First-principles data

At the SevenNet-l3i5 (machine-learned potential) level, tetragonal Co-Ag-Ni-Al compound CoAg2NiAl4 (I4mm) shows a bulk modulus B_0 of 138 GPa.

At the PET-OMAD-S (machine-learned potential) level, tetragonal yttrium indium aluminum nitride (YIn2AlN4) (I4/mmm) shows a heat of formation of -0.61 eV/atom.